According to HSE06+D3(BJ)-ATM, baddeleyite-type titanium(IV) oxide(001) surface (7.5 Å film) has an electron affinity of 4.29 eV. Experimentally, TiO2 (phase not stated) has an electron affinity of 3.9 eV.
At the r2SCAN level, In4N3P in Pmm2 shows a lattice constant a of 3.691 Å, a lattice constant b of 7.449 Å and a lattice constant c of 5.167 Å.
According to PET-OMAD-S (machine-learned potential), W4Mo3 intermetallic in I4/mmm, tetragonal has a volume of 15.5 Å³/atom.
At the PBE level, a two-dimensional structure of chromium platinum selenide CrPtSe4 shows a largest spin moment on one atom of 2.533 μB.